Compound  Symmetry  Functional  G [GPa]  Young's modulus [GPa]
CaGa<sub>2</sub>N<sub>2</sub>  R-3m  DFT (r2SCAN)  100  240
SiTe2  P63mc  r2SCAN+D4  10  26